Mg2PCl [P3m1], (11-20) surface, 9.9 Å film; GGA-PBE; ionization energy: 5.05 eV
GaNbC₂ [P-3m1, #164], (11-20) surface plane, 7.0 Å film; GGA-PBEsol; work function: 4.32 eV
In₃GaN₄ [P-43m, #215]; GGA-PBE; lattice constant a: 4.922 Å
Nb4AsP3 [C2], O substituting for P (site 2 of 2), 16.7% O; r2SCAN meta-GGA; density of states within about 0.4 eV of the Fermi level: 0.330 states/eV per atom
Sb₄S₃Te₃ [C2/m, #12], (010) surface plane, 4.1 Å film; GGA-PBEsol; ionization energy: 4.64 eV
AlInP₂ [Cm, #8], (010) surface plane, 8.0 Å film; GGA-PBEsol; electron affinity: 3.79 eV
In₃NPAs [P3m1, #156], neutral As antisite on the P site (site 1 of 2), 36-atom cell, from the pure elements; GGA-PBE (remark: doubtful); defect formation energy: 0.14 eV
InGaPAs [R3m], Si substituting for P, 1 in 7; SevenNet-l3i5 (machine-learned potential); substitution energy: 1.25 eV
FeCo, slab cut parallel to the (110) plane, about 10 Å thick; GGA-PBEsol; work function: 5.00 eV
GePb₃C₃Sn [Pmm2, #25]; MACE-MPA-0 (machine-learned potential); elastic Debye temperature: 244.5 K
NiPdGeSi [P2₁/m, #11], (010) surface plane, 3.4 Å film; GGA-PBE; surface energy: 1.04 J/m2
ZnTe [P63mc], (10-10) surface, 12.4 Å film; PBE+D4 (remark: doubtful: it includes the strain energy of another functional's geometry); surface energy: 0.67 J/m2; vs experimental value: ZnTe (F-43m): surface energy 0.56 J/m² ((110) face, fracture energy, fracture experiments)
15R-SiC [R3m], neutral C vacancy (site 1 of 5), 40-atom cell; PBE+D3(BJ) (remark: doubtful); calculated widest gap near the Fermi level: 0.695 eV; vs experimental value: undoped SiC (15R, R3m): band gap 3.0 eV (indirect)
AlB2-type NbB2 [P6/mmm], Ti substituting for Nb, under +1.2% of biaxial strain in the (0001) plane, 1 in 8; GGA-PBEsol; lattice constant a: 3.133 Å; lattice constant c: 3.237 Å; mean distance from the doped site to its 12 nearest neighbours: 2.408 Å; change in volume per atom: -0.624 %
Al₃CuNiIr [P4mm, #99], neutral Al antisite on the Ir site, 24-atom cell; GGA-PBE; density of states within about 0.4 eV of the Fermi level: 0.291 states/eV per atom
CuAu-type NiPt, (110) surface plane, 7.6 Å film; GGA-PBE; calculated band gap: 0.00 eV; vs experimental value: bulk Pt0.5Ni0.5 (alloy, disordered fcc, Fm-3m): band gap 0 eV (a metal, no gap)